Calculated properties

Crystal & System & Method & Strain normal to the (110) plane [%] \\
\hline
rutile RhO₂ & biaxially strained by -3% in the (110) plane & DFT-PBEsol & 1.766 \\